Calculated properties

Q: What does r2SCAN with HSE06 band edges give for Ru$_{2}$B$_{3}$/c-BN(001) (remark: this method failed its lab check)?
A: The n-type barrier height is 3.25 eV and the p-type barrier height is 2.53 eV.

Q: What does r2SCAN with HSE06 band edges give for a MgPt/a-HfSiO$_{4}$ gate stack (remark: a learned potential made the glass; doubtful)?
A: The p-type barrier height is 4.957 eV.

Task: estimate the r2SCAN+rVV10 with HSE06 band edges result for the trigonal Te(10$\bar{1}$0)/cubic GaN(100) heterointerface.
Answer: valence band step from GaN to Te 1.80 eV and conduction band step from GaN to Te -0.79 eV

Task: estimate the r2SCAN+rVV10 result for CuZn(110) on LaAlO3(10−14) (rhombohedral perovskite structure) (remark: this method failed a lab check: a work of adhesion's change between two substrates).
Answer: separation work 0.87 J/m², work of adhesion (capped at twice the metal surface energy) 0.87 J/m² and contact angle 118 deg